{"compound": "BaCaCdSb2", "space_group": "Cmc21", "method": "DFT (PBEsol)", "bulk modulus [GPa]": 38}
{"compound": "BaSnTe", "space_group": "P-6m2", "method": "DFT (PBEsol)", "bulk modulus [GPa]": 35}
{"compound": "ordered HgS0.6Te0.4", "space_group": "I-4m2", "method": "Stillinger-Weber (force field)", "bulk modulus [GPa]": 54}
{"compound": "Hf1 N3 Y2", "space_group": "I4/mmm", "method": "DFT (PBEsol)", "bulk modulus [GPa]": 200}